According to HSE06, a technetium-on-magnesium substitution in cubic magnesium oxide MgO (Fm-3m, No. 225) (charge 0, spin 1/2, about D4h symmetry, nucleus: O with 5 Mg at 2.03 to 2.09 Å and 1 Tc at 2.21 Å, 2.21 Å from the atom with the most spin, mean of 2 alike) has an isotropic ¹⁷O hyperfine coupling a of 0.75 MHz, an axial ¹⁷O hyperfine coupling b (A∥ = a + 2b) of -0.02 MHz, a quadrupole coupling eQVzz/h of ¹⁷O of -2.40 MHz, a field-gradient asymmetry η of 0.00, a net spin on the atom (in its Voronoi cell) of -0.004 electrons and a net p spin on the atom (in its PAW sphere) of -0.005 electrons. According to r²SCAN on HSE06 geometries, the complex formed by a carbon-on-oxygen substitution and a titanium-on-zirconium substitution in baddeleyite (ZrO2) (charge +1, spin 1/2, on the O site with 3 Zr at a mean 2.09 Å, about C1 symmetry, nucleus: O with 2 Zr at 2.01 to 2.03 Å and 1 Ti at 2.28 Å, 2.61 Å from the atom with the most spin) (remark: this charge is never the stable one; in a test radical the isotropic part was over 25% off the all-electron value) has an isotropic ¹⁷O hyperfine coupling a of -12.7 MHz and an axial ¹⁷O hyperfine coupling b (A∥ = a + 2b) of -5.12 MHz. At the DD-PBE0 on HSE06 geometries level, the complex formed by a titanium-on-indium substitution and a zinc-on-indium substitution in bixbyite In2O3 (charge +1, spin 1/2, on the In site with 6 O at a mean 2.19 Å and the In site with 6 O at a mean 2.19 Å, about C1 symmetry, nucleus: O with 3 In at 2.16 to 2.26 Å, with the most spin) (remark: a lower, rearranged state exists) shows an isotropic ¹⁷O hyperfine coupling a of -45.8 MHz, an axial ¹⁷O hyperfine coupling b (A∥ = a + 2b) of -122 MHz, a quadrupole coupling eQVzz/h of ¹⁷O of -12.9 MHz and a net spin on the atom (in its Voronoi cell) of 0.818 electrons. According to DD-PBE0 on HSE06 geometries, an iridium-on-aluminum substitution in alpha-Al2O3 (R-3c, No. 167) (charge -1, spin 1/2, about C1 symmetry, nucleus: O with 3 Al at 1.82 to 2.01 Å and 1 Ir at 2.08 Å, 2.08 Å from the atom with the most spin) has an isotropic ¹⁷O hyperfine coupling a of -9.37 MHz, an axial ¹⁷O hyperfine coupling b (A∥ = a + 2b) of -1.84 MHz, a quadrupole coupling eQVzz/h of ¹⁷O of 2.99 MHz and a net spin on the atom (in its Voronoi cell) of 0.006 electrons. According to PBEsol on HSE06 geometries, the complex formed by a germanium-on-lanthanum substitution and a silicon-on-lanthanum substitution in A-La2O3 (charge -1, spin 1/2, about C1 symmetry, nucleus: O with 1 Ge at 1.91 Å and 3 La at 2.42 to 2.50 Å, 1.91 Å from the atom with the most spin) (remark: this charge is never the stable one) has an isotropic ¹⁷O hyperfine coupling a of -1.37 MHz, an axial ¹⁷O hyperfine coupling b (A∥ = a + 2b) of -7.17 MHz, a quadrupole coupling eQVzz/h of ¹⁷O of -2.83 MHz and a net spin on the atom (in its Voronoi cell) of 0.057 electrons. At the r²SCAN on HSE06 geometries level, the complex formed by a zirconium-on-hafnium substitution and the nitrogen interstitial in monoclinic HfO2 (charge 0, spin 1/2, about C1 symmetry, nucleus: O with 3 Hf at 2.15 to 2.24 Å and 1 Zr at 2.27 Å, 2.76 Å from the atom with the most spin) (remark: this charge is never the stable one; in a test radical the isotropic part was over 25% off the all-electron value) shows an isotropic ¹⁷O hyperfine coupling a of -16.4 MHz and an axial ¹⁷O hyperfine coupling b (A∥ = a + 2b) of -5.46 MHz. At the r²SCAN on HSE06 geometries level, a platinum-on-hafnium substitution in ordered Hf0.5Zr0.5O2 (Pc, No. 7) (polar orthorhombic phase, Hf and Zr in alternate (001) planes, charge +1, spin 1/2, about C1 symmetry, nucleus: O with 2 Zr at 2.05 to 2.15 Å and 1 Hf at 2.14 Å, 2.9 Å from the atom with the most spin) (remark: in a test radical the isotropic part was over 25% off the all-electron value) shows an isotropic ¹⁷O hyperfine coupling a of -3.15 MHz and an axial ¹⁷O hyperfine coupling b (A∥ = a + 2b) of -2.35 MHz. At the DD-PBE0 on HSE06 geometries level, the complex formed by a gallium-on-silicon substitution and a phosphorus-on-silicon substitution in α-quartz SiO2 (P3_221, No. 154) (charge +1, spin 1/2, about C1 symmetry, nucleus: O with 2 Si at 1.60 to 1.64 Å, 2.51 Å from the atom with the most spin) (remark: HSE06, which gave the structure, may spread the hole too far) shows an isotropic ¹⁷O hyperfine coupling a of -15.7 MHz, an axial ¹⁷O hyperfine coupling b (A∥ = a + 2b) of -9.27 MHz, a quadrupole coupling eQVzz/h of ¹⁷O of -5.23 MHz and a net spin on the atom (in its Voronoi cell) of 0.047 electrons. According to r²SCAN on HSE06 geometries, the complex formed by a niobium-on-tin substitution and a tin-site vacancy in tetragonal rutile SnO2 (charge -2, spin 1/2, about C1 symmetry, nucleus: O with 2 Sn at 2.06 to 2.10 Å, with the most spin) (remark: in a test radical the isotropic part was over 25% off the all-electron value) has an isotropic ¹⁷O hyperfine coupling a of -99.5 MHz and an axial ¹⁷O hyperfine coupling b (A∥ = a + 2b) of -125 MHz. According to HSE06, a chlorine-on-oxygen substitution in cubic Y2O3 (charge 0, spin 1/2, about C1 symmetry, nucleus: O with 4 Y at 2.21 to 2.28 Å, 4.18 Å from the atom with the most spin) has an isotropic ¹⁷O hyperfine coupling a of -14.5 MHz, an axial ¹⁷O hyperfine coupling b (A∥ = a + 2b) of -3.70 MHz, a quadrupole coupling eQVzz/h of ¹⁷O of -0.92 MHz, a field-gradient asymmetry η of 0.85, a net spin on the atom (in its Voronoi cell) of 0.067 electrons and a net s spin on the atom (in its PAW sphere) of 0.002 electrons. At the PBEsol on HSE06 geometries level, Ca on Ga's site next to Fe on Ga's site in beta-Ga2O3 (C2/m) (charge -1, spin 5/2, on the Ga site with 6 O at a mean 2.00 Å and the Ga site with 6 O at a mean 2.00 Å, about C1 symmetry, nucleus: O with 1 Ga at 1.80 Å, 1 Fe at 1.88 Å and 1 Ca at 2.21 Å, 1.88 Å from the atom with the most spin) shows an isotropic ¹⁷O hyperfine coupling a of -14.9 MHz, an axial ¹⁷O hyperfine coupling b (A∥ = a + 2b) of -1.31 MHz, a quadrupole coupling eQVzz/h of ¹⁷O of -4.06 MHz and a net spin on the atom (in its Voronoi cell) of 0.245 electrons. At the PBEsol on HSE06 geometries level, the complex formed by a nitrogen-on-oxygen substitution and an yttrium-on-hafnium substitution in tetragonal HfSiO4 (I4_1/amd, No. 141) (charge 0, spin 1, about Cs symmetry, nucleus: O with 1 Si at 1.58 Å, 1 Hf at 2.13 Å and 1 Y at 2.38 Å, 2.61 Å from the atom with the most spin) shows an isotropic ¹⁷O hyperfine coupling a of -1.69 MHz, an axial ¹⁷O hyperfine coupling b (A∥ = a + 2b) of -3.26 MHz, a quadrupole coupling eQVzz/h of ¹⁷O of -2.69 MHz and a net spin on the atom (in its Voronoi cell) of 0.058 electrons. According to HSE06, a technetium-on-zinc substitution in zincite (ZnO) (charge +2, spin 1/2, about Cs symmetry, nucleus: O with 3 Zn at 2.02 Å and 1 Tc at 2.09 Å, 2.09 Å from the atom with the most spin) (remark: the ground state is unsure; rough, as it's sensitive to the k-mesh) has an isotropic ¹⁷O hyperfine coupling a of -0.40 MHz and an axial ¹⁷O hyperfine coupling b (A∥ = a + 2b) of -5.69 MHz. According to HSE06, the complex formed by a lanthanum-on-zirconium substitution and a lanthanum-on-zirconium substitution in zircon (ZrSiO4) (charge -1, spin 1/2, about Cs symmetry, nucleus: O with 1 Si at 1.60 Å and 2 La at 2.32 to 2.38 Å, 2.9 Å from the atom with the most spin) has an isotropic ¹⁷O hyperfine coupling a of -11.5 MHz, an axial ¹⁷O hyperfine coupling b (A∥ = a + 2b) of -19.6 MHz, a quadrupole coupling eQVzz/h of ¹⁷O of 2.52 MHz, a field-gradient asymmetry η of 0.60, a net spin on the atom (in its Voronoi cell) of 0.118 electrons and a net s spin on the atom (in its PAW sphere) of 0.002 electrons. According to DD-PBE0 on HSE06 geometries, Mo on Ti's site in tetragonal SrTiO3 (I4/mcm) (charge +1, spin 1/2, about C1 symmetry, nucleus: O with 1 Ti at 1.91 Å, 1 Mo at 2.02 Å and 2 Sr at 2.71 to 2.74 Å, 2.02 Å from the atom with the most spin) (remark: some of the distortion may be the host's own) has an isotropic ¹⁷O hyperfine coupling a of 2.20 MHz, an axial ¹⁷O hyperfine coupling b (A∥ = a + 2b) of -4.01 MHz, a quadrupole coupling eQVzz/h of ¹⁷O of -1.65 MHz and a net spin on the atom (in its Voronoi cell) of 0.036 electrons. At the r²SCAN on HSE06 geometries level, a manganese-on-titanium substitution in anatase (TiO2) (charge -2, spin 5/2, about D2d symmetry, nucleus: O with 2 Ti at 1.83 to 1.91 Å and 1 Mn at 2.05 Å, 2.05 Å from the atom with the most spin, mean of 4 alike) (remark: in a test radical the isotropic part was over 25% off the all-electron value) shows an isotropic ¹⁷O hyperfine coupling a of -9.64 MHz and an axial ¹⁷O hyperfine coupling b (A∥ = a + 2b) of -0.70 MHz.